ScPdSb (space group Imm2), neutral Pd vacancy, under +0.75% of biaxial strain in the (110) plane (on the ordered crystal's own axes), 24-atom cell / GGA-PBEsol / mean outward relaxation of the nearest neighbours around the defect -0.083 Å / largest host-atom relaxation distance 0.133 Å
AlInO3 (space group #161), neutral aluminum vacancy defect, cell size N_atoms = 40 / LDA / mean outward relaxation of the nearest neighbours around the defect 0.162 Å / largest host-atom relaxation distance 0.304 Å
Al2Cu3Ru3 (space group #166), neutral ruthenium antisite on the aluminum site, cell size N_atoms = 32 / LDA (remark: doubtful: the result may have an error that comes from the set-up or the analysis) / mean outward relaxation of the nearest neighbours around the defect 0.004 Å
Zr2GeSiO8 (space group P-4m2), neutral O vacancy (next to 1 Ge and 1 Zr), 24-atom cell / GGA-PBEsol / mean outward relaxation of the nearest neighbours around the defect -0.290 Å / largest host-atom relaxation distance 0.411 Å
LiAg3O2 (space group Ibam), neutral O vacancy, 24-atom cell / GGA-PBE / mean outward relaxation of the nearest neighbours around the defect 0.008 Å / largest host-atom relaxation distance 0.327 Å
FeNi6Pt (space group #123), neutral nickel antisite on the platinum site, cell size N_atoms = 32 / GGA-PBE / mean outward relaxation of the nearest neighbours around the defect -0.045 Å / largest host-atom relaxation distance 0.048 Å
Ta4Zn5 (space group #139), neutral tantalum vacancy defect, cell size N_atoms = 27 / GGA-PBE / mean outward relaxation of the nearest neighbours around the defect -0.050 Å / largest host-atom relaxation distance 0.256 Å
ZrTiC2 (space group P4/mmm), neutral Zr-on-Ti antisite, 32-atom cell / GGA-PBE / mean outward relaxation of the nearest neighbours around the defect 0.056 Å / largest host-atom relaxation distance 0.057 Å
Ga3InN4 (space group #156), neutral nitrogen vacancy defect (site 1 of 4), cell size N_atoms = 32 / GGA-PBE / mean outward relaxation of the nearest neighbours around the defect -0.066 Å / largest host-atom relaxation distance 0.157 Å
Si4TaTi (space group #22), neutral titanium vacancy defect, cell size N_atoms = 36 / GGA-PBE / mean outward relaxation of the nearest neighbours around the defect -0.029 Å / largest host-atom relaxation distance 0.142 Å
InGa2PAs2 (space group Imm2), neutral Ga-on-P antisite, 30-atom cell / GGA-PBEsol / mean outward relaxation of the nearest neighbours around the defect 0.043 Å / largest host-atom relaxation distance 0.114 Å
Ge2HfO8Si (space group #65), neutral oxygen vacancy defect (next to 2 Ge and 1 Si), cell size N_atoms = 24 / GGA-PBEsol / mean outward relaxation of the nearest neighbours around the defect -0.014 Å / largest host-atom relaxation distance 0.250 Å
AlAs2In2P (space group #8), neutral aluminum antisite on the phosphorus site, cell size N_atoms = 36 / GGA-PBE / mean outward relaxation of the nearest neighbours around the defect 0.106 Å / largest host-atom relaxation distance 0.238 Å
Ge4S7Se (space group #160), neutral germanium vacancy defect (next to 6 S), cell size N_atoms = 24 / GGA-PBEsol / mean outward relaxation of the nearest neighbours around the defect 0.042 Å / largest host-atom relaxation distance 0.069 Å
CNNb2 (space group #156), neutral nitrogen antisite on the carbon site, cell size N_atoms = 36 / GGA-PBEsol / mean outward relaxation of the nearest neighbours around the defect -0.028 Å / largest host-atom relaxation distance 0.068 Å
Al4Se3S (space group P3m1), neutral Se-on-S antisite, 32-atom cell / r²SCAN+D3(BJ) / mean outward relaxation of the nearest neighbours around the defect 0.047 Å / largest host-atom relaxation distance 0.047 Å
Ge3Mo8Si3V2 (space group #5), neutral germanium antisite on the silicon site (next to 2 Ge and 8 Mo), cell size N_atoms = 32 / r²SCAN / mean outward relaxation of the nearest neighbours around the defect 0.028 Å / largest host-atom relaxation distance 0.032 Å
MoSi4W (space group #3), neutral molybdenum vacancy defect (site 1 of 3), cell size N_atoms = 36 / GGA-PBEsol / mean outward relaxation of the nearest neighbours around the defect -0.076 Å / largest host-atom relaxation distance 0.117 Å
BiGeSbTe4 (space group #160), neutral tellurium antisite on the bismuth site, cell size N_atoms = 28 / rev-vdW-DF2 / mean outward relaxation of the nearest neighbours around the defect -0.002 Å / largest host-atom relaxation distance 0.144 Å
Au3Cd (space group #221), neutral gold vacancy defect, cell size N_atoms = 32 / GGA-PBE / mean outward relaxation of the nearest neighbours around the defect -0.056 Å / largest host-atom relaxation distance 0.123 Å
Pt3TeSe5 (space group P3m1), neutral Se vacancy (site 4 of 5), 36-atom cell / PBE+D3(BJ) / mean outward relaxation of the nearest neighbours around the defect 0.038 Å / largest host-atom relaxation distance 0.235 Å
GaIn2N3 (space group #156), neutral gallium vacancy defect (site 1 of 2), cell size N_atoms = 36 / GGA-PBE / mean outward relaxation of the nearest neighbours around the defect 0.516 Å / largest host-atom relaxation distance 0.582 Å
As5In6P (space group #8), neutral indium vacancy defect (site 3 of 6), cell size N_atoms = 36 / r²SCAN / mean outward relaxation of the nearest neighbours around the defect -0.307 Å / largest host-atom relaxation distance 0.331 Å
Pb5Sb (space group R32), neutral Pb-on-Sb antisite, 24-atom cell / GGA-PBEsol / mean outward relaxation of the nearest neighbours around the defect 0.029 Å / largest host-atom relaxation distance 0.036 Å
N4Sc3Ti (space group #221), neutral scandium antisite on the titanium site, cell size N_atoms = 32 / GGA-PBE / mean outward relaxation of the nearest neighbours around the defect 0.062 Å / largest host-atom relaxation distance 0.062 Å
GeSi5W3 (space group #42), neutral tungsten vacancy defect (next to 3 Ge and 7 Si), cell size N_atoms = 27 / r²SCAN / mean outward relaxation of the nearest neighbours around the defect -0.023 Å / largest host-atom relaxation distance 0.181 Å
N6Sc5Y (space group #164), neutral scandium vacancy defect (site 2 of 3), cell size N_atoms = 36 / LDA / mean outward relaxation of the nearest neighbours around the defect 0.162 Å / largest host-atom relaxation distance 0.163 Å
Ca2N2Zn (space group #139), neutral nitrogen vacancy defect, cell size N_atoms = 25 / GGA-PBEsol / mean outward relaxation of the nearest neighbours around the defect -0.021 Å / largest host-atom relaxation distance 0.165 Å
daubréelite (Cr2FeS4), neutral iron vacancy defect, cell size N_atoms = 28 / r²SCAN / mean outward relaxation of the nearest neighbours around the defect 0.017 Å / largest host-atom relaxation distance 0.070 Å
CdS4SeZn4 (space group #8), neutral zinc vacancy defect (site 1 of 4), cell size N_atoms = 30 / GGA-PBE / mean outward relaxation of the nearest neighbours around the defect -0.045 Å / largest host-atom relaxation distance 0.225 Å
moncheite (PtTe2), neutral tellurium vacancy defect, cell size N_atoms = 27 / GGA-PBE / mean outward relaxation of the nearest neighbours around the defect 0.062 Å / largest host-atom relaxation distance 0.111 Å
Bi2O2S (space group #139), neutral bismuth vacancy defect, cell size N_atoms = 25 / GGA-PBEsol / mean outward relaxation of the nearest neighbours around the defect 0.118 Å / largest host-atom relaxation distance 0.144 Å